Simulation summary

crystal; space group; functional; volume [Å³/atom]
Sc6CN2; C2/m; PBEsol; 16.0